Simulation summary

Within r2SCAN molecular dynamics, the recoil ejection of Cl from the surface of initially bare Cu(110), then modified (added Cl: 8.4 per nm²) (kick along the outward normal to the Cl atom, which has 2 Cl-Cu bonds to the surface and is outermost, 0.72 nm² cell at 0 K, one trajectory after a recoil of 4.011 eV) is found to have an E⊥(Cl) at t = 13.13 fs of 3.09 eV, an E⊥(Cl) at t = 24.88 fs of 2.17 eV, an E⊥(Cl) at t = 42.28 fs of 1.34 eV and an E⊥(Cl) at t = 64.49 fs of 0.82 eV.